DFT results

With DFT (r2SCAN), we obtain for Ca4LuO(BO3)3 (space group Cm) (remark: signs depend on the cell's orientation) a piezoelectric stress coefficient (e11) of 0.17 C/m², a piezoelectric stress coefficient (e12) of 0.47 C/m², a piezoelectric stress coefficient (e13) of -0.22 C/m², a piezoelectric stress coefficient (e15) of 0.19 C/m², a piezoelectric stress coefficient (e24) of 0.22 C/m² and a piezoelectric stress coefficient (e26) of 0.57 C/m². Calculations on Cu2CdSiTeS3 (space group Cm) with DFT (r2SCAN) (remark: signs depend on the cell's orientation) yield a piezoelectric stress coefficient (e31) of 0.10 C/m², a piezoelectric stress coefficient (e32) of -0.14 C/m², a piezoelectric stress coefficient (e33) of 0.12 C/m² and a piezoelectric stress coefficient (e35) of -0.06 C/m². With DFT (r2SCAN), we obtain for MgHgSi2P4 (space group I-4) (remark: signs depend on the cell's orientation) a piezoelectric stress coefficient (e14) of 0.20 C/m², a piezoelectric stress coefficient (e15) of 0.05 C/m², a piezoelectric stress coefficient (e31) of 0.09 C/m² and a piezoelectric stress coefficient (e36) of 0.00 C/m². Calculations on ZrGeTeSe3 (space group Cmc2_1) with r2SCAN+rVV10 and r2SCAN (remark: signs depend on the cell's orientation) yield a piezoelectric stress coefficient (e15) of 0.03 C/m², a piezoelectric stress coefficient (e24) of 0.13 C/m², a piezoelectric stress coefficient (e31) of -0.25 C/m², a piezoelectric stress coefficient (e32) of 0.15 C/m² and a piezoelectric stress coefficient (e33) of 0.08 C/m². With DFT (r2SCAN), we obtain for luzonite-type InGa3N4 (remark: signs depend on the cell's orientation) a piezoelectric stress coefficient (e14) of 0.44 C/m². Calculations on Hf2Ni2InSb (space group I-42d) with DFT (r2SCAN) (remark: signs depend on the cell's orientation) yield a piezoelectric stress coefficient (e14) of 0.07 C/m² and a piezoelectric stress coefficient (e36) of 0.06 C/m². With DFT (r2SCAN), we obtain for Cu2MgTiS4 (space group I-42m) (remark: signs depend on the cell's orientation) a piezoelectric stress coefficient (e14) of -0.07 C/m² and a piezoelectric stress coefficient (e36) of -0.25 C/m². With DFT (r2SCAN), we obtain for SrTaAsO6 (space group P312) (remark: signs depend on the cell's orientation) a piezoelectric stress coefficient (e14) of -0.16 C/m² and a piezoelectric stress coefficient (e22) of 0.22 C/m². With r2SCAN+rVV10 and r2SCAN, we obtain for KPrSiSe4 (space group P2_1) (remark: signs depend on the cell's orientation) a piezoelectric stress coefficient (e14) of 0.00 C/m², a piezoelectric stress coefficient (e16) of -0.04 C/m², a piezoelectric stress coefficient (e21) of 0.11 C/m², a piezoelectric stress coefficient (e22) of 0.54 C/m², a piezoelectric stress coefficient (e23) of -0.07 C/m² and a piezoelectric stress coefficient (e25) of -0.01 C/m². With DFT (r2SCAN), we obtain for Ag2PbGeS4 (space group Ama2) (remark: signs depend on the cell's orientation) a piezoelectric stress coefficient (e15) of 1.35 C/m², a piezoelectric stress coefficient (e24) of 0.43 C/m², a piezoelectric stress coefficient (e31) of 0.77 C/m², a piezoelectric stress coefficient (e32) of 1.32 C/m² and a piezoelectric stress coefficient (e33) of 1.44 C/m². With DFT (r2SCAN), we obtain for orthorhombic lanthanum dititanate (space group Cmc2_1) (remark: signs depend on the cell's orientation) a piezoelectric stress coefficient (e15) of -1.51 C/m², a piezoelectric stress coefficient (e24) of 0.64 C/m², a piezoelectric stress coefficient (e31) of -0.24 C/m², a piezoelectric stress coefficient (e32) of -0.99 C/m² and a piezoelectric stress coefficient (e33) of -5.29 C/m². With DFT (r2SCAN), we obtain for Ba3Zn5In2O11 (space group F-43m) (remark: signs depend on the cell's orientation) a piezoelectric stress coefficient (e14) of 0.40 C/m². With r2SCAN+U and HSE06, we obtain for Sr2MnTiO5 (space group Ima2) (remark: signs depend on the cell's orientation) a piezoelectric stress coefficient (e15) of -0.41 C/m², a piezoelectric stress coefficient (e24) of 0.81 C/m², a piezoelectric stress coefficient (e31) of -1.39 C/m², a piezoelectric stress coefficient (e32) of 1.20 C/m² and a piezoelectric stress coefficient (e33) of 2.03 C/m². With r2SCAN+U and HSE06, we obtain for NiTa2O6 (space group P321) (remark: signs depend on the cell's orientation) a piezoelectric stress coefficient (e11) of 0.06 C/m² and a piezoelectric stress coefficient (e14) of 0.82 C/m². With DFT (r2SCAN), we obtain for Cd2SnSiP4 (space group I-4) (remark: signs depend on the cell's orientation) a piezoelectric stress coefficient (e14) of 0.16 C/m², a piezoelectric stress coefficient (e15) of 0.00 C/m², a piezoelectric stress coefficient (e31) of -0.03 C/m² and a piezoelectric stress coefficient (e36) of 0.00 C/m². Calculations on Gd3NiAlS7 (space group P6_3) with r2SCAN and HSE06 (remark: signs depend on the cell's orientation) yield a piezoelectric stress coefficient (e14) of -0.01 C/m², a piezoelectric stress coefficient (e15) of 0.11 C/m², a piezoelectric stress coefficient (e31) of 0.00 C/m² and a piezoelectric stress coefficient (e33) of -0.91 C/m². Calculations on Al3AsSe3 (space group Cm) with r2SCAN+rVV10 and r2SCAN (remark: signs depend on the cell's orientation) yield a piezoelectric stress coefficient (e11) of 0.16 C/m², a piezoelectric stress coefficient (e12) of 0.08 C/m², a piezoelectric stress coefficient (e13) of -0.04 C/m², a piezoelectric stress coefficient (e15) of 0.10 C/m², a piezoelectric stress coefficient (e24) of 0.08 C/m² and a piezoelectric stress coefficient (e26) of 0.08 C/m². With DFT (r2SCAN), we obtain for Cu2ZnSiTe2Se2 (space group C2) (remark: signs depend on the cell's orientation) a piezoelectric stress coefficient (e14) of 0.05 C/m², a piezoelectric stress coefficient (e16) of -0.04 C/m², a piezoelectric stress coefficient (e21) of 0.00 C/m², a piezoelectric stress coefficient (e22) of 0.03 C/m², a piezoelectric stress coefficient (e23) of 0.05 C/m² and a piezoelectric stress coefficient (e25) of 0.05 C/m². With DFT (r2SCAN), we obtain for Cu2ZnSiSe3S (space group Cm) (remark: signs depend on the cell's orientation) a piezoelectric stress coefficient (e31) of 0.04 C/m², a piezoelectric stress coefficient (e32) of 0.06 C/m², a piezoelectric stress coefficient (e33) of 0.07 C/m² and a piezoelectric stress coefficient (e35) of 0.00 C/m². Calculations on LaPdSbO6 (space group P312) with DFT (r2SCAN) (remark: signs depend on the cell's orientation) yield a piezoelectric stress coefficient (e14) of -0.10 C/m² and a piezoelectric stress coefficient (e22) of -0.42 C/m². With r2SCAN+rVV10 and r2SCAN, we obtain for GaSiAsSe (space group P3m1) (remark: signs depend on the cell's orientation) a piezoelectric stress coefficient (e15) of 0.04 C/m², a piezoelectric stress coefficient (e22) of 0.02 C/m², a piezoelectric stress coefficient (e31) of 0.07 C/m² and a piezoelectric stress coefficient (e33) of -0.01 C/m². With r2SCAN+rVV10 and r2SCAN, we obtain for ZnIn3AsTe4 (space group P1) (remark: signs depend on the cell's orientation) a piezoelectric stress coefficient (e21) of -0.03 C/m², a piezoelectric stress coefficient (e22) of -0.03 C/m², a piezoelectric stress coefficient (e23) of -0.04 C/m², a piezoelectric stress coefficient (e24) of 0.00 C/m², a piezoelectric stress coefficient (e25) of 0.07 C/m² and a piezoelectric stress coefficient (e26) of -0.08 C/m². Calculations on ZnGa2Te3Se (space group P1) with r2SCAN+rVV10 and r2SCAN (remark: signs depend on the cell's orientation) yield a piezoelectric stress coefficient (e11) of -0.02 C/m², a piezoelectric stress coefficient (e12) of 0.00 C/m², a piezoelectric stress coefficient (e13) of 0.00 C/m², a piezoelectric stress coefficient (e14) of -0.04 C/m², a piezoelectric stress coefficient (e15) of -0.07 C/m² and a piezoelectric stress coefficient (e16) of 0.00 C/m². Calculations on BaSrAuBi (space group F-43m) with r2SCAN+rVV10 and r2SCAN (remark: signs depend on the cell's orientation) yield a piezoelectric stress coefficient (e14) of 0.15 C/m².